Computed values

* GaIn₂Al₃Te₂Se₄, two-dimensional crystal: MACE-MPA-0 (machine-learned potential) energy of mixing from In5GaTe2Se4 and Al5GaTe2Se4 as such sheets -4.176 meV/atom
* zincblende SiGe(110), 9.9 Å slab, dangling bonds saturated with H: GGA-PBE ionization potential 4.55 eV
* Cd2SSe (space group P3m1), (11-20) surface, 4.2 Å film: r²SCAN mean distance to the nearest neighbour 2.500 Å, distance between the film's outermost nuclei 2.713 Å, shortest distance between two atoms 2.468 Å
* titanium dioxide (space group P6₄22), fluorine incorporated on the oxygen sublattice, 16.7% F doping: PBE+U net spin moment of the cell 1 μB, largest spin moment on one atom 0.504 μB
* CdFeBr4, sheet: HSE magnetic moment 0.67 μB/atom
* AgCuNiSn intermetallic (space group F4̄3m), (110) surface plane, slab thickness = 4.4 Å: r²SCAN calculated band gap 0.00 eV
* GaP (space group R-3m), (0001) surface, 6.4 Å film: DFT-LDA electron affinity 3.42 eV [experiment: GaP (cubic, F-43m): electron affinity 4 eV]
* PbSi₂Ge₃ (space group P3m1), (0001) biaxial strain ε = +0.75% (a {111} plane of the underlying cubic structure): r²SCAN density of states within about 0.4 eV of the Fermi level 0.121 states/eV per atom
* alpha-quartz beryllium fluoride (space group P3₁21), lithium incorporated on the beryllium sublattice, 5.56% Li doping: GGA-PBE net spin moment of the cell 1 μB, largest spin moment on one atom 0.154 μB
* TaPbSe2 (space group P-6m2): DFT-LDA formation energy -0.71 eV/atom
* gamma-yttrium disilicate(010), slab thickness = 5.4 Å: AM05 calculated smallest direct gap 3.898 eV
* cadmium mercury selenide CdHgSe₂ (space group P3m1), (112̄0) surface plane, slab thickness = 6.6 Å: GGA-PBE electron affinity 4.38 eV
* TiFe intermetallic, slab cut parallel to the (110) plane, thickness ≈ 12 Å, Ru substituted for the outermost Fe: AM05 density of states within about 0.2 eV of the Fermi level 0.633 states/eV per atom
* fluorite-type scandium dihydride(110), slab thickness = 5.0 Å: GGA-PBEsol density of states within about 0.2 eV of the Fermi level 0.424 states/eV per atom
* aluminum indium nitride AlIn₅N₆ (space group P31m), (101̄0) surface plane, slab thickness = 15.8 Å: GGA-PBE electron affinity 4.84 eV
* r-boron nitride: r²SCAN+rVV10 hole mass (harmonic mean over directions) 0.940 m_e
* hafnium germanide Hf₃Ge₂ (space group P4/mbm), (100) surface plane, slab thickness = 10.6 Å: rVV10 density of states within about 0.2 eV of the Fermi level 0.887 states/eV per atom
* tantalum titanium carbide Ta₃TiC₄ (space group Pm3̄m), chlorine incorporated on the carbon sublattice (next to 6 Ta), 1 of 16 replaced: r²SCAN density of states within about 0.4 eV of the Fermi level 0.288 states/eV per atom
* WNbSe₂Te₂ (space group P6̄m2), phosphorus incorporated on the selenium sublattice, 1 of 8 replaced: PBE+D3(BJ) (remark: doubtful) density of states within about 0.4 eV of the Fermi level 0.578 states/eV per atom
* MoSeTe (space group P63mc), sheet, 3 layers: r²SCAN (remark: doubtful) ionization potential 5.67 eV
* Sn₂GeSi₅ (space group Pmm2), neutral hydrogen in an interstitial position, 32-atom supercell, elemental reference states: MACE-MPA-0 (machine-learned potential) formation energy 0.67 eV
* Si₃Ge₅ (space group Cm), antimony incorporated on the silicon sublattice (next to 1 Ge and 3 Si), 8.33% Sb doping: PBE+rVV10L calculated gap between filled and empty levels 0.000 eV
* palladium ditelluride, slab cut parallel to the (101̄0) plane, thickness ≈ 11 Å: r²SCAN work function 4.94 eV
* magnesium sulfide MgS₂ (space group R3̄m), (112̄0) surface plane, slab thickness = 7.9 Å: HSE ionization potential 5.90 eV